First-principles data

## InB₂As₃ (Imm2)
PET-OMat-S (machine-learned potential) results
bulk modulus: 88 GPa

## Al12Co2Ni (C2/m)
EAM (force field) results
remark: doubtful: it relaxed to a cell whose proportions differ from the given one's by over 8%
bulk modulus: 99 GPa